First-principles data

defect complex of an oxygen vacancy and an added fluorine atom near the a-SiO2/a-InGaZnO4 heterointerface, 3.1 Å into the a-InGaZnO4 from interface 2
functional: DFT-HSE06
remark: one site in one model; shallow levels aren't counted
stable charge across the gap of amorphous InGaZnO4: 1 e

interstitial H atom in the vicinity of the a-Al2O3/a-InGaZnO4 interface, 0.1 Å from interface 2 in a-Al2O3, bonded to 1 O for q = +1 and to 1 Ga for q = -1
functional: DFT-r2SCAN
remark: one site in one model; shallow levels aren't counted; its depth differs with its charge
stable charge across the gap of amorphous InGaZnO4: 1 e